According to PET-OMat-S (machine-learned potential), face-centered cubic Pd (111) (thickness t = 15.7 Å) has a surface energy γ of 1.27 J/m². Experiment gives Pd (fcc, Fm-3m) a mean surface energy of 2.1 J/m².
According to LAK, AlGa3O6 (space group Cm) (remark: doubtful: it includes the strain energy of another functional's geometry) has a mixing energy relative to Ga2O3 and Al2O3 in the C2/m structure of 6.514 meV per atom.
According to DFT-r2SCAN, the (110) surface of AlSb (space group F-43m) (19.8 Å film) has an IP of 5.06 eV. Measurements on the (110) surface of AlSb (F-43m) find an ionisation energy of 5.22 eV (single crystal, (110) face, 2e+17 carriers per cm³, 300 K, p-type, photoemission threshold).
At the DFT-PBEsol level, Ga2Sc3InN6 (space group Cm) shows a mass density of 6.019 g/cm³, a ⟨dNN⟩ of 2.164 Å, a cell parameter a of 16.24 Å, a b of 3.131 Å, a cell parameter along the c axis of 5.424 Å and a cell angle beta (conventional cell) of 108.7 deg.
According to DFT-PBEsol, a neutral N vacancy (next to 3 Mo and 3 V) in VMo3N4 (space group P-3m1) (32-atom cell) has a mean outward displacement of first-shell atoms from the defect site of 0.036 Å and a largest displacement magnitude among host-lattice atoms of 0.073 Å.
According to DFT-PBE, the (001) surface of NaTl (space group Fd-3m) (5.8 Å film) has a work function of 2.86 eV.
At the DFT-PBE level, ScIn2GaN4 (space group Cmmm) (remark: doubtful: the cell's symmetry or starting geometry may have kept it from a lower structure) shows a ⟨dNN⟩ of 2.233 Å and a mean separation ⟨d⟩ between gallium and its 6 closest neighbors of 2.269 Å.
At the r2SCAN+rVV10 level, a sheet of InGaS2 (space group R3m) (3 layers thick) (remark: doubtful) shows an IP of 6.60 eV.